Computed values

r2SCAN gives a (010)-oriented Ba3SrGe2 surface (Pmc21) a surface energy of 0.4 J/m2.
r2SCAN predicts that a (041)-oriented NbW2B surface (Cmcm) has a surface energy of 3.9 J/m2.
r2SCAN predicts that a (110)-oriented Ca7Ag24CuF48 surface (Cmm2) has a surface energy of 0.4 J/m2.
r2SCAN+rVV10 predicts that the (001) surface of Mg5N2Te2 (Pbam) has a surface energy of 0.8 J/m2.
r2SCAN+U+rVV10 gives the (0001) facet of Cr9Si2O15(CH3)2(BO3) (P3) a surface energy of 0.0 J/m2.
r2SCAN predicts that a (012)-oriented In2WO6 surface (P212121) has a surface energy of 1.2 J/m2.
LDA predicts that a (110)-oriented Sc4Zr2Cu8Be12Zn3 surface (I4/mmm) has a surface energy of 2.2 J/m2.
PBEsol predicts that a (001)-oriented Cs3Nb8O12 surface (I4mm) has a surface energy of 0.1 J/m2.
r2SCAN predicts that the (10-11) surface of pure-silica chabazite (SiO2) (R-3m) has a surface energy of 1.0 J/m2. Measurements on SiO2 (quartz, P3121) find a surface energy of 0.5 J/m² ((10-11) face, 77 K).
r2SCAN gives a (101)-oriented TbRu2P surface (Pnma) a surface energy of 1.6 J/m2.
r2SCAN+rVV10 gives the (10-10) facet of (SF6)(F2) (R-3) a surface energy of 0.1 J/m2.
r2SCAN predicts that the (10-10) surface of Ba4Sr3IClF12 (P-6) has a surface energy of 0.4 J/m2.